Crystal	Space group	Case	Functional	Result
CaMgYZn	F4̄3m	Al-for-Zn substitution, 1 in 8	r2SCAN+SOC	density of states within about 0.4 eV of the Fermi level 0.638 states/eV per atom
ordered Hf₀.₃₇₅Zr₀.₅Ti₀.₁₂₅N	P3m1	C-for-N substitution (site 2 of 8), 12.5% C	optB86b-vdW	density of states within about 0.4 eV of the Fermi level 0.266 states/eV per atom
AgCuNiSn	R-3m	neutral Ni vacancy, 32-atom cell	HSEsol	density of states within about 0.4 eV of the Fermi level 0.306 states/eV per atom
half-Heusler ErPdSb	-	-	PBEsol	density of states within about 0.4 eV of the Fermi level 1.843 states/eV per atom; spin polarisation near the Fermi level -83.60 %; largest spin moment on one atom 2.639 μB
Si₅C₇	Pmm2	-	PBEsol	density of states within about 0.4 eV of the Fermi level 0.111 states/eV per atom
ordered Hf₀.₅Ti₂.₅CN₂	Pmm2	Zr-for-Ti substitution (site 5 of 5), 1 in 20	r2SCAN+rVV10	density of states within about 0.4 eV of the Fermi level 0.338 states/eV per atom
Ni₂InBi	P6̄m2	-	LDA	density of states within about 0.4 eV of the Fermi level 0.651 states/eV per atom
CaY₃Si₈	P4̄m2	neutral Si vacancy (site 3 of 4), 24-atom cell	PBEsol	density of states within about 0.4 eV of the Fermi level 0.327 states/eV per atom
FeCo₂₃Ni₆Cu₆	P31m	-	vdW-DF2	density of states within about 0.4 eV of the Fermi level 0.913 states/eV per atom; spin polarisation near the Fermi level -62.59 %; largest spin moment on one atom 2.481 μB
fluorite-type PtSn2	Fm-3m	-	vdW-DF2	density of states within about 0.4 eV of the Fermi level 0.386 states/eV per atom
SrAuCuGe₂	I4̄m2	Al-for-Ge substitution, 1 in 10	HSE06	density of states within about 0.4 eV of the Fermi level 0.277 states/eV per atom
ε-Ti2N	P42/mnm	W substituting for Ti, 1 in 16	r2SCAN	density of states within about 0.4 eV of the Fermi level 0.465 states/eV per atom
V₅Ru₆Si	Cmmm	-	HISS	density of states within about 0.4 eV of the Fermi level 0.618 states/eV per atom
VMoIr₆	P6̄m2	neutral Ir vacancy (site 2 of 2), 24-atom cell	PBEsol	density of states within about 0.4 eV of the Fermi level 0.581 states/eV per atom
Fe₆CSi₂	P6̄2m	-	r2SCAN+rVV10	density of states within about 0.4 eV of the Fermi level 0.431 states/eV per atom; spin polarisation near the Fermi level -59.15 %; largest spin moment on one atom 2.418 μB
Pb₂CdSnTe₄	P4mm	-	mBEEF	density of states within about 0.4 eV of the Fermi level 0.125 states/eV per atom
NbPt₅Pd₂	I4/mmm	neutral Pt-on-Nb antisite, 32-atom cell	PBEsol	density of states within about 0.4 eV of the Fermi level 0.992 states/eV per atom
Zr₃AlC₂ MAX phase	-	Zn-for-Al substitution, 1 in 6	r2SCAN+D3(BJ)-ATM	density of states within about 0.4 eV of the Fermi level 0.333 states/eV per atom
Zr₂Pd₄ZnAl	P3̄m1	-	r2SCAN	density of states within about 0.4 eV of the Fermi level 0.551 states/eV per atom
Y3Fe2B2N3	I4/mmm	neutral Fe vacancy, 50-atom cell	vdW-DF-C09	density of states within about 0.4 eV of the Fermi level 0.324 states/eV per atom; spin polarisation near the Fermi level -10.87 %; net spin moment of the cell 11.14 μB; largest spin moment on one atom 1.540 μB
LaYAl₂	Fm3̄m	-	OFR2	density of states within about 0.4 eV of the Fermi level 0.450 states/eV per atom
BaPtCu	P6̄m2	La-for-Ba substitution, 1 in 8	HSE06	density of states within about 0.4 eV of the Fermi level 0.294 states/eV per atom
TaNb3Ni2Si4	Cm	-	PBEsol	density of states within about 0.4 eV of the Fermi level 0.335 states/eV per atom; shear modulus (Hill average) 135.4 GPa; Young's modulus (Hill average) 336.8 GPa; highest zone-centre vibration of the computed cell 502.0 cm⁻¹; energy of mixing from Nb2NiSi2 and Ta2NiSi2 in the Immm structure -1.267 meV/atom; Poisson's ratio (Hill average) 0.244
W2Ir3Co3	Amm2	-	PBEsol	density of states within about 0.4 eV of the Fermi level 0.723 states/eV per atom; spin polarisation near the Fermi level -0.33 %; largest spin moment on one atom 0.500 μB
Ag₂Cu	P4/nmm	-	r2SCAN	density of states within about 0.4 eV of the Fermi level 0.276 states/eV per atom
RhPtNiAl₃	P4mm	-	r2SCAN+rVV10	density of states within about 0.4 eV of the Fermi level 0.366 states/eV per atom
MgMn₂Rh₃	P4/mmm	neutral Rh vacancy (14-fold site), 24-atom cell	SOGGA	density of states within about 0.4 eV of the Fermi level 0.933 states/eV per atom; spin polarisation near the Fermi level 48.78 %; net spin moment of the cell 31.84 μB; largest spin moment on one atom 3.511 μB
Ta₆WMo₅	Immm	Sc-for-Ta substitution (next to 7 Mo and 1 W), 8.33% Sc	PBEsol	density of states within about 0.4 eV of the Fermi level 0.863 states/eV per atom
LuRh₂ Laves phase	-	Pt-for-Rh substitution, 1 in 16	r2SCAN	density of states within about 0.4 eV of the Fermi level 0.678 states/eV per atom
Zr3NbC4	Cmmm	B substituting for C (next to 2 Nb and 4 Zr), 4.17% B	HSE06	density of states within about 0.4 eV of the Fermi level 0.168 states/eV per atom
Ta₄NbW₁₁	P4̄m2	-	r2SCAN	density of states within about 0.4 eV of the Fermi level 0.449 states/eV per atom
Ni3Si	Pm-3m	Zn substituting for Ni, 1 in 24	HSE06	density of states within about 0.4 eV of the Fermi level 0.228 states/eV per atom